Calculations on an O atom (bonded to 2 Ga and 1 Zn; to 3 Ga without the defect; 3.93 Å from the defect) at interstitial H (charge -1; as H on metal; nearest metals Zn at 1.7 Å, Ga at 1.7 Å, Zn at 2.5 Å, Ga at 2.9 Å and Ga at 3.1 Å) in amorphous gallium-zinc oxide (5:1 Ga:Zn) with r2SCAN (remark: not checked against measurements; a learned potential made the glass; usually not the lowest form at this charge; without the cell's charged background, about 0.2 eV higher per unit of positive charge; with the core hole its sign may differ) yield an O 1s XPS binding energy shift (initial-state approximation) referenced to the mean of all O sites in the defect-free film of -0.63 eV and an initial-state O 1s core-level binding energy shift relative to the same atom in the defect-free structure of -0.32 eV.